Calculated properties

r2SCAN predicts that SrLi (Pm$\bar{3}$m, cubic) has a formation enthalpy of 0.01 eV atom⁻¹.
Measurements on AlN (P63mc) find a formation enthalpy of -318 kJ/mol (298.15 K). PET-OMAD-S (machine-learned potential) predicts that wurtzite AlN has a formation enthalpy of -1.49 eV atom⁻¹.